Simulation summary

crystal  space group  system  method  result
monoclinic Ca1 Sc2 Se4  P2/m  at 300 K  r²SCAN+rVV10  median speed of the phonons responsible for heat conduction along the hardest heat-flow direction 1.4 km s⁻¹; median lifetime of phonons carrying heat along the worst-conducting direction 13 ps
rhombohedral O2 Rb1 Sm1  R-3m  at 300 K  r2SCAN  median group velocity vg of the heat carriers in the direction of maximum thermal conductivity 2.0 km s⁻¹; τ_median of heat carriers along the axis of largest κ 7.2 ps